Simulation summary

NaTlO2 [R-3m] was studied in DFT (PBE), where its volume equals 14 Å³ per atom.